First-principles data

r2SCAN+rVV10 run on OH-terminated MgO(111) with a bridging OH density of 13.1 nm⁻², surface O atom (bonded to 3 Mg, and to Si of the adsorbate; 0.2 Å above the adsorbate-free surface's top heavy atom) beside the adsorbed product of the step O-H* + SiMe3(NMe2) → O-SiMe3* + HNMe2, adsorbed at an areal density of 1.09/nm² (remark: the product may have lower forms) finished: O–Mg bond length = 2.13 angstrom, surface–adsorbate O–Si bond length = 1.62 angstrom